Computed values

titanium platinum silicide TiPtSi2 (space group Pmn2_1), (100) surface plane, 8.0 Å film by DFT (PBE) (remark: doubtful: it includes the strain energy of another functional's geometry) → surface energy 1.05 J/m²